Simulation summary

We ran optB86b-vdW on the (11-20) surface of scandium aluminum arsenide ScAlAs2 in R-3m (7.6 Å film) and found that its IP is 4.46 eV.
When InBP2 in P3m1 is calculated with MACE-MPA-0 (machine-learned potential), the heat of formation is 0.16 eV/atom.